Calculated properties

SevenNet-0 (machine-learned potential) run on Au5In8Sb2 (Cm), V_In× center (site 4 of 8), vs. pure elements, 45 atoms/cell finished: defect formation energy = 0.28 eV
HSE06 hybrid DFT run on InGaPSb (I212121), V_P× center, vs. pure elements, 32 atoms/cell (remark: doubtful: it includes the strain energy of another functional's geometry) finished: defect formation energy = 2.96 eV
DFT (PBEsol) run on CsRbAg2HfSe4 (P2), neutral Ag vacancy (site 2 of 2), 36-atom cell, from the pure elements finished: defect formation energy = 1.32 eV
r2SCAN meta-GGA run on Sc3Si5 (P31m), V_Si× center (6-fold site), 24-atom supercell, Sc-rich conditions finished: defect formation energy = -0.44 eV
r²SCAN+D3(BJ) run on HfTaSe4 (P-3m1), Ta_Hf× center, vs. pure elements, 36 atoms/cell finished: defect formation energy = 2.07 eV
DFT (PBEsol) run on Nb3Rh (Fm-3m), V_Rh× center, 32-atom supercell, Nb-rich conditions finished: defect formation energy = 2.72 eV
BEEF-vdW run on YNi6Ge6 (P-31m), V_Ni× center, vs. pure elements, 39 atoms/cell (remark: doubtful: it includes the strain energy of another functional's geometry) finished: defect formation energy = 0.85 eV
MACE-MPA-0 (machine-learned potential) run on ZrIrAs (Imm2), neutral Zr-on-As antisite, 24-atom cell, from the pure elements finished: defect formation energy = 1.00 eV
HSE06 hybrid DFT run on Cd2HgSe2Te (Cm), Hg_Cd× center (next to 2 Se and 2 Te), vs. pure elements, 36 atoms/cell finished: defect formation energy = 0.77 eV
r²SCAN+SOC run on ZrPd2Sb (P63/mmc), V_Pd× center, vs. pure elements, 32 atoms/cell (remark: doubtful: it includes the strain energy of another functional's geometry) finished: defect formation energy = 0.93 eV
DFT (PBEsol) run on Ba2FeTaO6 (P4/mmm), V_O× center (next to 2 Fe), vs. pure elements, 30 atoms/cell (remark: not the ground state) finished: defect formation energy = 3.62 eV
DFT (PBEsol) run on Nb3SnS6 (P6322), neutral S-on-Sn antisite, 40-atom cell, from the pure elements finished: defect formation energy = 2.33 eV